Computed values

Q: What does LAK give for the (11-20) surface of In4GaAs5 (space group R3m) (6.4 Å film) (remark: doubtful: it includes the strain energy of another functional's geometry)?
A: The surface energy γ is 0.59 J m⁻².

Task: estimate the PET-OMat-S (machine-learned potential) result for the (010) surface of Ba2MnB2O6 (space group C2/m) (8.0 Å film) (remark: not the ground state).
Answer: surface energy γ 0.73 J m⁻²

Q: What does LDA give for the (110) Ni5Ga4Al surface (space group P4/mmm, tetragonal) (8.2 Å slab) (remark: doubtful: it includes the strain energy of another functional's geometry)?
A: The surface energy γ is 1.69 J m⁻².

Q: What does r²SCAN give for the (001) Na2TiO3 surface (space group C2/c, monoclinic) (10.0 Å slab)?
A: The surface energy γ is 1.08 J m⁻².

Task: estimate the EAM (force field) result for the (001) surface of PtPd8 (space group I4/mmm) (7.8 Å film).
Answer: surface energy γ 1.71 J m⁻²

Q: What does r2SCAN+SOC give for the (100) SrPt2GaAl surface (space group I-4m2, tetragonal) (4.2 Å slab) (remark: doubtful: it includes the strain energy of another functional's geometry)?
A: The surface energy γ is 1.16 J m⁻².

Q: What does r²SCAN give for the (10-10) WCo5 surface (space group P-62m, hexagonal) (3.8 Å slab) (remark: doubtful)?
A: The surface energy γ is 2.74 J m⁻².

Q: What does HSE give for the (11-20) Hf2ZnN surface (space group R-3m, rhombohedral) (4.8 Å slab) (remark: doubtful: it includes the strain energy of another functional's geometry)?
A: The surface energy γ is 2.05 J m⁻².

Q: What does TM give for the (110) HfNb2Mo surface (space group P4/mmm, tetragonal) (4.6 Å slab) (remark: doubtful: it includes the strain energy of another functional's geometry)?
A: The surface energy γ is 2.47 J m⁻².

Task: estimate the optB88-vdW result for the (110) surface of La3Cu (space group P4/mmm) (5.1 Å film) (remark: doubtful: it includes the strain energy of another functional's geometry).
Answer: surface energy γ 0.83 J m⁻²

Task: estimate the LDA result for the (100) CdHg2SeTe2 surface (space group Cmc21, orthorhombic) (20.2 Å slab) (remark: doubtful: it includes the strain energy of another functional's geometry).
Answer: surface energy γ 0.30 J m⁻²

Task: estimate the GGA-PBEsol result for the (11-20) surface of AgCl (space group R3m) (6.3 Å film).
Answer: surface energy γ 0.06 J m⁻²

Q: What does r²SCAN give for the (100) MgCdSSe surface (space group Pmn21, orthorhombic) (10.4 Å slab)?
A: The surface energy γ is 0.45 J m⁻².

Q: What does r²SCAN give for the (11-20) La2PtAl surface (space group R3m, rhombohedral) (11.3 Å slab)?
A: The surface energy γ is 1.08 J m⁻².

Q: What does LDA give for the (11-20) CdHg3Se2Te2 surface (space group R3m, rhombohedral) (4.5 Å slab) (remark: doubtful: it includes the strain energy of another functional's geometry)?
A: The surface energy γ is 0.24 J m⁻².

Q: What does vdW-DF3-opt2 give for the (0001) Ag4CuS2 surface (space group R-3m, rhombohedral) (14.2 Å slab) (remark: doubtful: it includes the strain energy of another functional's geometry)?
A: The surface energy γ is 0.31 J m⁻².